At the DFT-PBE level, CuBiO3 in #167 shows a lowest zone-center optical phonon frequency (negative if imaginary) of 54.17 cm-1.
At the DFT-PBEsol level, HfVSe4 in #14 shows a density of electronic states g(E) within roughly 0.4 eV on either side of the Fermi level of 0.471 states/eV per atom, a near-EF spin polarization of 66.30 % and a largest atomic spin magnetic moment of 1.161 μ_B.